First-principles data

Bi2YK3Se6 (space group C2/m) | r²SCAN+rVV10 shifted to the HSE06 gap | refractive index at 589 nm normal to the ab plane 2.76 | index of refraction for a-polarized light (589 nm) 3.18 | RI at 589 nm (along b) 3.18
Zn5Cu2 (space group C2/c) | r2SCAN meta-GGA | average Bader volume per Cu atom 13.0 Å^3 | average Bader volume per Zn atom 13.1 Å^3
ZnRu3Sc2 (space group R-3m) | r2SCAN meta-GGA | magnetic moment 0.27 μB/atom
NiMgNaAtO6 (space group P312) | r²SCAN+U | electron effective mass in the ab plane 0.74 m_0 | electron effective mass along c 1.4 m_0